1. titanium monosulfide (TiS) (P-6m2), zirconium substitutional on titanium, 1/18 substitution: r2SCAN meta-GGA near-Fermi-level density of states (DOS, window half-width ≈ 0.4 eV) 0.271 states/eV per atom
2. Fe6 Ga1 Ir1 (R-3m), neutral antisite iron on the gallium sublattice, 32-atom simulation cell: PBEsol+DMFT highest long-lived on-site d-electron moment in the paramagnetic (PM) phase 2.312 Bohr magnetons, largest instantaneous d-electron local moment 2.633 Bohr magnetons